First-principles data

weberite-type Ag2NiCrF7
functional: r2SCAN+U
remark: the magnetic order is undecided
maximum local magnetic moment: 2.39 μ_B
saturation magnetization: 0.08 T
energy gain of the FM state over the most stable alternative spin configuration: -3 meV per magnetic atom

Mn3Fe13 (Amm2)
functional: r²SCAN
maximum local magnetic moment: 3.53 μ_B
saturation magnetization: 2.21 T
magnitude of the spin polarization at the Fermi level: 47 %
energy gain of the FM state over the most stable alternative spin configuration: -9 meV per magnetic atom

MnCo3Si4 (R3)
functional: r²SCAN
maximum local magnetic moment: 0.61 μ_B
saturation magnetization: 0.27 T
magnitude of the spin polarization at the Fermi level: 41 %
energy gain of the FM state over the most stable alternative spin configuration: 26 meV per magnetic atom

Sr7Mn6O19 (C2/m)
functional: r²SCAN
maximum local magnetic moment: 2.36 μ_B
saturation magnetization: 0.00 T
energy gain of the FM state over the most stable alternative spin configuration: -88 meV per magnetic atom